Computed values

We ran DFT (r2SCAN) on Sc3Ir4Sn [#166] (remark: without LO-TO splitting) and found that its highest phonon wavenumber at q = 0 (without LO–TO splitting) is 295 1/cm.
We ran HSE06 with spin–orbit coupling on valence-band holes in wurtzite AlSb and found that its S at carrier concentration 1e+18 cm⁻³ and T = 300 K is 350 μV/K, its S at carrier concentration 1e+19 cm⁻³ and T = 300 K is 177 μV/K and its S at carrier concentration 1e+20 cm⁻³ and T = 300 K is 83 μV/K.
We ran r²SCAN with spin–orbit coupling on valence-band holes in Ca4Sb2Te [#122] and found that its maximum S²σ/τ at 300 K for abs(S) ≥ 100 μV/K is 3.5 ×10¹⁰ W/(m K² s).
We ran r²SCAN+U and HSE06 on Fe2O3 [#33] and found that its maximum e_33 over all directions is 0.68 C/m2, its maximum longitudinal piezoelectric coefficient d_33* is 5.0 pC/N, its maximum shear piezoelectric coefficient d is 9.3 pC/N, its magnitude of the hydrostatic piezoelectric coefficient d_h is 0.8 pC/N, its largest longitudinal piezoelectric voltage constant is 28.2 mV m/N and its highest thickness coupling coefficient k_t² is 1.1 %.